{"formula": "tetragonal GaAl₂P₂As", "sg": "I4̄m2", "case": "+4.5% biaxial strain parallel to (001), zero out-of-plane strain", "xc": "mBEEF", "computed band gap E_g [eV]": 1.75}
{"formula": "orthorhombic Y₂NiZnSi₂", "sg": "Pmm2", "case": "pressurized to 2.5 GPa", "xc": "r2SCAN meta-GGA", "lowest zone-center optical phonon frequency (negative if imaginary) [1/cm]": 115.0}
{"formula": "rhombohedral SrClBr", "sg": "R3̄m", "case": "(112̄0) plane strained biaxially by +1%", "xc": "r2SCAN meta-GGA", "remark": "without LO-TO splitting", "highest optical phonon frequency at Γ [1/cm]": 174}
{"formula": "BaSrMg4Ag6", "sg": "P6/mmm", "case": "+4.5% biaxial strain in the (10-10) plane, other dimensions held", "xc": "rVV10", "DOS within ~0.4 eV of E_F [states/eV per atom]": 0.481}
{"formula": "tetragonal Cs₅AgCl₄", "sg": "I4/mmm", "case": "[001] axis strained uniaxially by -0.8%", "xc": "r2SCAN meta-GGA", "lowest zone-center optical phonon frequency (negative if imaginary) [1/cm]": 14.42}
{"formula": "hexagonal MnPd₅", "sg": "P6̄2m", "xc": "PET-OMat-S (machine-learned potential)", "remark": "not the ground state", "lowest zone-center optical phonon frequency (negative if imaginary) [1/cm]": 96.47}
{"formula": "rhombohedral Zr₂AlC", "sg": "R3m", "case": "constrained to the Ti₂AlC lattice", "xc": "r2SCAN+SOC", "DOS within ~0.2 eV of E_F [states/eV per atom]": 0.606, "mean Fermi velocity ⟨v_F⟩ [10⁵ m/s]": 3.321}
{"formula": "MgAu2SiTe4", "sg": "I-42m", "xc": "PET-OMat-S (machine-learned potential)", "mean atomic volume [Å³/atom]": 31.4}